## substitutional Ti at the Si site near the interface between SiO2 and the polar faces of 4H-SiC, 1.3 Å deep in 4H-SiC from interface 2, SiO2 on the (000-1) C face, 4-fold C-coordinated site
r2SCAN results
remark: one site in one model; shallow levels aren't counted; includes a wider rearrangement of the stack; its depth differs with its charge
stable charge with the Fermi level at the VBM of 4H-SiC: 0.00 e
stable charge with the Fermi level at the CBM of 4H-SiC: -2 e

## Si-for-C substitution in the near-interface region of the Al2O3/4H-SiC(0001) stack, interface 2 between Al2O3 and the C face, (000-1), of 4H-SiC, site 0.5 Å into the 4H-SiC, bonded to 1 O and 3 Si
TASK results
remark: one site in one model; shallow levels aren't counted; involves a charge that breaks a bond of the interface's own
stable charge with the Fermi level at the VBM of 4H-SiC: 1 e
stable charge with the Fermi level at the CBM of 4H-SiC: -2 e